Within PBEsol on HSE06 bands + SOC, LiZrPtIn (space group #216) (biaxially strained by +2% in the (001) plane) is found to have a μ_n (directional avg., T = 300 K) of 33.70 cm²/Vs, an electron mobility μ_n (avg. in strained plane, T = 300 K) of 34.18 cm²/Vs, a 300 K electron mobility, perpendicular to the plane of strain of 32.75 cm²/Vs, a 300 K hole mobility μ_p, avg. over crystal directions of 38.72 cm²/Vs, an average μ_h in the strain plane at room temperature of 35.12 cm²/Vs and a μ_p normal to the strained plane at room temperature of 45.94 cm²/Vs.
AlNbO4 (space group #216) was studied in PBEsol, where its cell volume per atom equals 23.6 A^3/atom.